Within LAK on r2SCAN geometries, an O atom (bonded to 1 In, 1 Ga and 2 Zn; 3.33 Å from the defect) at an O vacancy (charge 0; the missing O was bonded to 1 In, 1 Ga and 1 Zn; nearest metals In at 2.3 Å, Zn at 2.3 Å, Ga at 2.6 Å, Ga at 2.6 Å and Zn at 3.2 Å) in amorphous In-Ga-Zn oxide (In:Ga:Zn = 1:4:1) (remark: such values missed their lab check; a learned potential made the glass; it may ionize in a larger cell; includes a lasting rearrangement of the glass) is found to have a quadrupole coupling C_Q of ¹⁷O of 2.25 MHz. Within LAK on r2SCAN geometries, an O atom (bonded to 3 Ga; 3.67 Å from the defect) at an O vacancy (charge +2; the missing O was bonded to 3 Ga; nearest metals Ga at 1.9 Å, Ga at 1.9 Å, Ga at 2.0 Å, Ga at 3.1 Å and Ga at 3.2 Å) in glassy Ga2O3 (remark: such values missed their lab check; a learned potential made the glass) is found to have a quadrupole coupling C_Q of ¹⁷O of 5.62 MHz.